Q: What does RPBE//rev-vdW-DF2 give for CH₃NCCH₂_ad → CH₃NCCH_ad + H_ad on the (010) facet of ScSi terminated by both Sc and Si (axis lengths c < a < b) (remark: not checked against measurements)?
A: The reaction energy (each species adsorbed separately) is -0.19 eV.